bare W(110) surface, reaction HfCl4 → HfCl3* + Cl* at a full inhibitor layer of butylphosphonic acid (bound by BuPO3H2 → PC4H10O3* + ½ H2; 5.4 per nm²), 1.48 nm² cell by optB88-vdW//r2SCAN+rVV10 (remark: not checked against measurements; includes a rearrangement of the surface; the inhibitors move aside, over an unknown barrier) => reaction energy before product desorption, relative to the separated reactants -0.27 eV
surface-mediated loss of the CH3C(O)CC(CH3)O ligand, Rh(CH3C(O)CC(CH3)O)* → Rh* + CH3C(O)CC(CH3)O*, on Al/Rh-terminated RhAl(110) by harmonic transition-state theory on optB88-vdW//rev-vdW-DF2 (remark: the same calculation in rev-vdW-DF2 missed its lab check on barriers) => log10 k_fwd (s⁻¹) at 200 °C 11.6, log10 k_fwd (s⁻¹) at 300 °C 11.9, log10 k_fwd (s⁻¹) at 400 °C 12.1, log10 k_b (s⁻¹ per site, unit coverages) at 300 °C 11.9
CH3CH(CH2)CH3 transfer from Al(CH3CH(CH2)CH3)3Br* to the Al-terminated Al3Ta(110) surface to give Al(CH3CH(CH2)CH3)2Br* and CH3CH(CH2)CH3* by optB88-vdW//rev-vdW-DF2 (remark: the same calculation in rev-vdW-DF2 missed its lab check; only an estimate, as no saddle converged) => barrier height from the adsorbed reactant to the transition state 0.42 eV
aqueous cleavage of the Si-H bond of Si(OSiH3)3-H (a cluster model of silicon's native oxide) by F⁻, 3 further explicit waters, etchant at 1 mol/L, associative path by r2SCAN-D4/SMD//B3LYP-D4 (remark: this method missed its lab check; in ωB97M-V/SMD it lies below a neighboring minimum, so is no barrier from that side) => ΔG‡(TS1) vs. separated reactants (Si–F formation, 25 °C) 34.0 kJ mol⁻¹
amorphous Ta2O5 with an OH density of 4.7 per nm², holding the product of O-H* + MoO2Cl2 → O-MoO2Cl* + HCl, reaction MoO2Cl* + H2 → MoHOCl(OH)*, 1.27 nm² cell, gas at 10 Pa by transition-state theory on r2SCAN+rVV10 (remark: not checked against measurements; one patch of a glass that a learned potential made; the adsorbed and transition states count from slightly different forms of the surface; the precursor's own reaction is doubtful; the product can fall back, so it assumes a further step that takes 1 s; the reference surface relaxed to a lower form; the slab has a lower form; with estimated vibrations) => log10(r_net / s⁻¹) per site at 150 °C, competing reactions neglected -15.3, log10(r_net / s⁻¹) per site at 250 °C, competing reactions neglected -14.4, log10(r_net / s⁻¹) per site at 350 °C, competing reactions neglected -13.9, log10(r_net / s⁻¹) per site at 450 °C, competing reactions neglected -13.6
Al in Fm-3m, P on Al's site at the top of the slip by 1/6[11-2] on (111) by PBEsol on r2SCAN geometries (remark: not checked against measurements) => segregation energy at the site closest to the fault plane (negative = bound) -0.147 eV
the first transition state in the aqueous cleavage of the Si-Ge bond of Si(GeH3)(OH)2-GeH3 (a cluster model of SiGe) by water (helped by HF), 3 further explicit waters, etchant at 1 mol/L, direct path with no adduct; at this point: Si-O forms, Si-Ge breaks and H transfer by ωB97M-V/SMD//B3LYP-D4 => bond order (Wiberg) of the Si–Ge linkage to the departing fragment 0.35, intrinsic atomic orbital (IAO) charge on the Si center 1.43 e, IAO partial charge of the leaving germanium atom -0.28 e, WBI of the forming Si–O bond 0.60
amorphous In-Ga-Zn oxide (In:Ga:Zn = 1:3:2), Zn atom (bonded to 4 O at 1.95 to 1.99 Å), defect-free, quenched sample 2 by r2SCAN (remark: such values missed their lab check; a learned potential made the glass; the sign means little, as η is near 1) => ⁶⁷Zn quadrupole coupling constant (C_Q) 10.1 MHz, η (EFG) 1